Calculated properties

amorphous In-Ga oxide (In:Ga = 2:1), O atom (neighbours Ga at 2.13 Å (which has 6 O), In at 2.14 Å (6 O), In at 2.18 Å (7 O), In at 2.23 Å (6 O)), defect-free, quenched sample 2, 1 eV broadening, energy scale calibrated to ZnO's measured peak by LAK with a full core hole on r2SCAN geometries (remark: such values missed their lab check; a learned potential made the glass) -> oxygen K-edge XAS onset (0.25 Mb cross-section threshold) 531.73 eV, O K-edge absorption centroid position in the 528–548 eV window 538.39 eV, O K-edge XANES peak energy (peak 1 of 3) 533.5 eV, hν at the 2nd of 3 O K-edge absorption maxima 538.6 eV, energy of the 3rd of 3 absorption maxima at the oxygen K edge 540.2 eV
amorphous Ga-Zn-O with Ga:Zn = 5:1, O atom (neighbours Ga at 1.78 Å (which has 4 O), Ga at 1.87 Å (5 O), Ga at 2.09 Å (6 O)), undefected host, quenched structure no. 7, broadening width 1 eV, energies corrected to reproduce the experimental peak in ZnO by LAK with a full core hole on r2SCAN geometries (remark: such values missed their lab check; a learned potential made the glass) -> oxygen K-edge XAS onset (0.25 Mb cross-section threshold) 532.43 eV, O K-edge absorption centroid position in the 528–548 eV window 538.90 eV, O K-edge XANES peak energy (peak 1 of 2) 534.7 eV, hν at the 2nd of 2 O K-edge absorption maxima 541.9 eV
amorphous In-Zn oxide (In:Zn = 1:2), O atom (neighbours Zn at 2.00 Å (which has 4 O), Zn at 2.03 Å (5 O), In at 2.13 Å (5 O), In at 2.19 Å (5 O)), defect-free, quenched sample 3, 1 eV broadening, energy scale calibrated to ZnO's measured peak by r2SCAN with a full core hole (remark: such values missed their lab check; a learned potential made the glass) -> oxygen K-edge XAS onset (0.25 Mb cross-section threshold) 531.57 eV, O K-edge absorption centroid position in the 528–548 eV window 538.67 eV, O K-edge XANES peak energy (peak 1 of 3) 533.4 eV, hν at the 2nd of 3 O K-edge absorption maxima 539.0 eV, energy of the 3rd of 3 absorption maxima at the oxygen K edge 546.2 eV
amorphous In-Ga-O with In:Ga = 1:5, O atom (neighbours Ga at 1.93 Å (which has 4 O), Ga at 2.17 Å (6 O), In at 2.21 Å (6 O), In at 2.22 Å (5 O)), undefected host, quenched structure no. 2, broadening width 1 eV, energies corrected to reproduce the experimental peak in ZnO by r2SCAN with a full core hole (remark: such values missed their lab check; a learned potential made the glass) -> oxygen K-edge XAS onset (0.25 Mb cross-section threshold) 532.21 eV, O K-edge absorption centroid position in the 528–548 eV window 538.20 eV, O K-edge XANES peak energy (peak 1 of 2) 533.6 eV, hν at the 2nd of 2 O K-edge absorption maxima 539.1 eV